{"formula": "orthorhombic TiSi2", "sg": "Fddd, #70", "case": "unsupported (001) film with a thickness of 1.7 nm, made, 8-atomic-layer slab, axes chosen so that a < b < c", "xc": "PBEsol on rescaled r2SCAN geometries", "remark": "this method missed its lab check on elements' work functions", "work function Φ [eV]": 3.65}
{"formula": "adlayer of MoCp on Si-terminated Mo3Si(110)", "case": "A = 2.03 nm²", "xc": "rev-vdW-DF2", "work function Φ at 0.5 nm⁻² [eV]": 4.35, "q_Bader per adsorbate (average, 0.5 nm⁻²) [e]": 0.32, "work function Φ at 1.0 nm⁻² [eV]": 4.11, "q_Bader per adsorbate (average, 1.0 nm⁻²) [e]": 0.28, "work function Φ at 1.5 nm⁻² [eV]": 3.94, "q_Bader per adsorbate (average, 1.5 nm⁻²) [e]": 0.26}
{"formula": "NiAl (110) surface, bare before adsorption, with 1.1 × 10¹⁴ O atoms/cm² adsorbed", "case": "cell area 0.92 nm²", "xc": "rev-vdW-DF2//r2SCAN+rVV10", "remark": "r2SCAN+rVV10 missed its lab check on level shifts", "Φ [eV]": 4.96, "ΔΦ relative to the unmodified surface [eV]": 0.07}
{"formula": "cubic CoSi", "sg": "P213, #198", "case": "unsupported (111) film with a thickness of 0.76 nm, made, Co-terminated upper face with the next Si layer 0.71 Å below the cut, dissimilar lower face, 12 atomic layers", "xc": "r²SCAN", "remark": "this method missed its lab check on elements' work functions; magnetic here, unlike the bulk, perhaps spuriously", "work function Φ averaged over both faces [eV]": 4.87}
{"formula": "pseudomorphic Co on Au(110)", "case": "2 monolayers", "xc": "r2SCAN+rVV10", "remark": "two layers have merged into one denser, buckled layer", "Φ [eV]": 4.60, "shortest adlayer–Au(substrate) interatomic distance, first adlayer [Å]": 2.64, "QTAIM (Bader) charge per atom of the first layer [e]": 0.17, "surface-layer spin moment per atom, magnitude, from Hirshfeld analysis [μ_B]": 2.03, "top-layer d-band centroid relative to the Fermi energy [eV]": -1.50}
{"formula": "an adlayer of SiH3 on Si-terminated ZrSi2(021) (axes c < a < b)", "case": "0.92 nm² cell", "xc": "rev-vdW-DF2", "work function Φ at 7.6 nm⁻² [eV]": 4.16, "q_Bader per adsorbate (average, 7.6 nm⁻²) [e]": -0.22}
{"formula": "free-standing graphene with a single C vacancy whose 3 rim atoms are replaced by N", "case": "71-atom periodic supercell", "xc": "r2SCAN+rVV10", "work function [eV]": 4.62}
{"formula": "epitaxial Al strained to the in-plane lattice of Ru(0001)", "case": "θ = 2 ML", "xc": "r2SCAN+rVV10", "Φ [eV]": 3.89, "shortest adlayer–Ru(substrate) interatomic distance, first adlayer [Å]": 2.59, "QTAIM (Bader) charge per atom of the first layer [e]": 1.19, "surface-layer spin moment per atom, magnitude, from Hirshfeld analysis [μ_B]": 0.00}
{"formula": "surface-bound NO on the mixed N/Ti-terminated (100) plane of TiN", "case": "A = 1.07 nm²", "xc": "rev-vdW-DF2", "remark": "the surface itself rearranges", "work function Φ at 13.0 nm⁻² [eV]": 6.09, "q_Bader per adsorbate (average, 13.0 nm⁻²) [e]": -0.37, "work function Φ at 14.9 nm⁻² [eV]": 6.18, "q_Bader per adsorbate (average, 14.9 nm⁻²) [e]": -0.36}
{"formula": "Zr adatom on free-standing graphene with a tetravacancy (one C and its three nearest neighbours removed)", "case": "as adsorbed, periodic sheet model with 68 atoms", "xc": "r2SCAN+rVV10", "work function of the atom-bearing side [eV]": 4.20}
{"formula": "TiSi", "sg": "Pnma", "case": "free-standing 0.42 nm diameter [100] nanowire, 6 atoms per repeat, as Ti3Si3", "xc": "RPBE on rescaled r2SCAN geometries", "remark": "this method missed its lab check on elements' work functions; partly reconstructed from the ideal cut; counted from a Fermi level inside its gap", "work function Φ [eV]": 4.06}
{"formula": "Mo(111) slab with a (CH3)3CN adsorbate layer", "case": "A = 1.55 nm²", "xc": "rev-vdW-DF2", "remark": "the surface itself rearranges; a forced packing, past saturation", "work function Φ at 5.2 nm⁻² [eV]": 3.05, "q_Bader per adsorbate (average, 5.2 nm⁻²) [e]": -0.92}
{"formula": "an adlayer of PtCp on Pt(111)", "case": "1.29 nm² cell", "xc": "rev-vdW-DF2", "work function Φ at 0.8 nm⁻² [eV]": 4.63, "q_Bader per adsorbate (average, 0.8 nm⁻²) [e]": 0.40, "work function Φ at 3.1 nm⁻² [eV]": 3.98, "q_Bader per adsorbate (average, 3.1 nm⁻²) [e]": 0.00, "work function Φ at 5.4 nm⁻² [eV]": 4.31, "q_Bader per adsorbate (average, 5.4 nm⁻²) [e]": 0.03}
{"formula": "layer of adsorbed CH3C(NCH3)2 on the Al/Rh-terminated RhAl(110) slab", "case": "1.01 nm² cell, Me-amd: N,N'-dimethylacetamidinate", "xc": "rev-vdW-DF2", "work function Φ at 4.0 nm⁻² [eV]": 2.04, "q_Bader per adsorbate (average, 4.0 nm⁻²) [e]": -0.88}
{"formula": "epitaxial Ir strained to the in-plane lattice of Au(111)", "case": "coverage of 1 monolayer", "xc": "r2SCAN+rVV10", "Φ [eV]": 5.95, "shortest adlayer–Au(substrate) interatomic distance, first adlayer [Å]": 2.79, "QTAIM (Bader) charge per atom of the first layer [e]": -0.03, "surface-layer spin moment per atom, magnitude, from Hirshfeld analysis [μ_B]": 0.70, "top-layer d-band centroid relative to the Fermi energy [eV]": -1.53}
{"formula": "adsorbed CH3 on the Si-terminated (112) surface of tetragonal MoSi2", "case": "A = 1.24 nm²", "xc": "rev-vdW-DF2", "remark": "the surface itself rearranges; may be far too high, as forms that rebuild the surface were set aside", "work function Φ at 11.3 nm⁻² [eV]": 3.84, "q_Bader per adsorbate (average, 11.3 nm⁻²) [e]": -0.67, "work function Φ at 12.1 nm⁻² [eV]": 3.66, "q_Bader per adsorbate (average, 12.1 nm⁻²) [e]": -0.67}
{"formula": "pseudomorphic Ru on Nb(110)", "case": "1 monolayer", "xc": "r2SCAN+rVV10", "Φ [eV]": 4.42, "shortest adlayer–Nb(substrate) interatomic distance, first adlayer [Å]": 2.54, "QTAIM (Bader) charge per atom of the first layer [e]": -0.53, "surface-layer spin moment per atom, magnitude, from Hirshfeld analysis [μ_B]": 0.84, "top-layer d-band centroid relative to the Fermi energy [eV]": -1.21}
{"formula": "surface-bound NH on the mixed Co/Si-terminated (110) plane of CoSi2", "case": "A = 1.21 nm²", "xc": "rev-vdW-DF2", "remark": "the surface itself rearranges; a structure isn't fully relaxed; may be far too high, as forms that rebuild the surface were set aside", "work function Φ at 14.8 nm⁻² [eV]": 2.60, "q_Bader per adsorbate (average, 14.8 nm⁻²) [e]": -1.46}
{"formula": "cubic Ir", "sg": "Fm-3m, #225", "case": "unsupported (111) film with a thickness of 0.67 nm, made, thickness: 3 atomic layers, adsorbate: F (ordered, top side only), coverage: 7.8 atoms/nm²", "xc": "PBEsol on rescaled r2SCAN geometries", "remark": "this method missed its lab check on elements' work functions", "work function Φ averaged over both faces [eV]": 6.33}
{"formula": "clean (111) surface of copper", "case": "inhibitor layer of trimethoxy(phenyl)silane (bound by SiPh(OMe)3 → SiC9H13O3* + ½ H2), in-plane cell area 1.48 nm², areal density of 0.7 molecules/nm²", "xc": "r2SCAN+rVV10", "remark": "this layer may not form", "Φ [eV]": 3.73}
{"formula": "adlayer of RuCp on Ru/Si-terminated CsCl-type RuSi(110)", "case": "A = 0.97 nm²", "xc": "rev-vdW-DF2", "remark": "at best metastable in rev-vdW-DF2; a forced packing, past saturation", "work function Φ at 5.1 nm⁻² [eV]": 3.66, "q_Bader per adsorbate (average, 5.1 nm⁻²) [e]": -0.20}
{"formula": "layer of adsorbed C5H5 on a Ru(10-11) slab", "case": "A = 0.93 nm²", "xc": "rev-vdW-DF2", "work function Φ at 1.1 nm⁻² [eV]": 4.37, "q_Bader per adsorbate (average, 1.1 nm⁻²) [e]": -0.54, "work function Φ at 2.2 nm⁻² [eV]": 3.98, "q_Bader per adsorbate (average, 2.2 nm⁻²) [e]": -0.43, "work function Φ at 3.2 nm⁻² [eV]": 3.71, "q_Bader per adsorbate (average, 3.2 nm⁻²) [e]": -0.58}
{"formula": "atomic Cl adlayer on Si-terminated TaSi2(10-12)", "case": "A = 1.53 nm²", "xc": "rev-vdW-DF2", "remark": "the surface itself rearranges; at best metastable in rev-vdW-DF2; may be far too high, as forms that rebuild the surface were set aside", "work function Φ at 12.4 nm⁻² [eV]": 5.56, "q_Bader per adsorbate (average, 12.4 nm⁻²) [e]": -0.66}
{"formula": "Ni(111) slab with a SiH adsorbate layer", "case": "A = 0.85 nm²", "xc": "rev-vdW-DF2", "work function Φ at 9.4 nm⁻² [eV]": 4.26, "q_Bader per adsorbate (average, 9.4 nm⁻²) [e]": 0.45, "work function Φ at 11.8 nm⁻² [eV]": 4.30, "q_Bader per adsorbate (average, 11.8 nm⁻²) [e]": 0.36, "work function Φ at 18.9 nm⁻² [eV]": 4.57, "q_Bader per adsorbate (average, 18.9 nm⁻²) [e]": 0.15}
{"formula": "one Ag atom adsorbed on 4% biaxially tensile-strained free-standing pristine graphene", "case": "as adsorbed, periodic sheet model with 72 atoms", "xc": "r2SCAN+rVV10", "work function of the atom-bearing side [eV]": 4.43}
{"formula": "Al(110) + 6.7 H/nm² (adsorbed on the bare surface)", "case": "cell area 0.90 nm²", "xc": "rev-vdW-DF2//r2SCAN+rVV10", "remark": "a rebuilt layer, which a real surface needn't reach; r2SCAN+rVV10 missed its lab check on level shifts", "Φ [eV]": 4.70, "ΔΦ relative to the unmodified surface [eV]": 0.44}
{"formula": "epitaxial Ta strained to the in-plane lattice of Ti(0001)", "case": "θ = 2 ML", "xc": "r2SCAN+rVV10", "remark": "the slab's magnetism may be an artefact", "Φ [eV]": 4.99, "shortest adlayer–Ti(substrate) interatomic distance, first adlayer [Å]": 2.82, "surface-layer spin moment per atom, magnitude, from Hirshfeld analysis [μ_B]": 0.00, "top-layer d-band centroid relative to the Fermi energy [eV]": 1.19}
{"formula": "Si adlayer on the Co(0001) surface", "case": "A = 0.85 nm²", "xc": "rev-vdW-DF2", "work function Φ at 18.8 nm⁻² [eV]": 4.66, "q_Bader per adsorbate (average, 18.8 nm⁻²) [e]": 0.12}
{"formula": "tetragonal CuAl2", "sg": "I4/mcm, #140", "case": "unsupported (101) film with a thickness of 1.12 nm, made, 18 atomic planes, both surfaces ending in Al 0.34 Å above the adjacent Cu plane as cut", "xc": "r²SCAN", "remark": "this method missed its lab check on elements' work functions; partly reconstructed from the ideal cut", "work function Φ [eV]": 4.54}
{"formula": "cubic Rh", "sg": "Fm-3m, #225", "case": "unsupported (110) film with a thickness of 0.67 nm, made, 5 monolayers", "xc": "PBEsol on rescaled r2SCAN geometries", "remark": "this method missed its lab check on elements' work functions", "work function Φ [eV]": 4.65}
{"formula": "one Ru atom on free-standing monolayer 1T-TiS2 with two S vacancies, one in each face and as close as they can be", "case": "where it lands, in a periodic sheet of 46 atoms", "xc": "r2SCAN+rVV10", "work function of the atom-bearing side [eV]": 5.49}
{"formula": "CH adlayer on the Si-terminated PtSi(011) surface (axes b < a < c)", "case": "A = 1.58 nm²", "xc": "rev-vdW-DF2", "remark": "the surface itself rearranges; the thin slab's top layer has slid", "work function Φ at 10.8 nm⁻² [eV]": 4.17, "q_Bader per adsorbate (average, 10.8 nm⁻²) [e]": -1.35}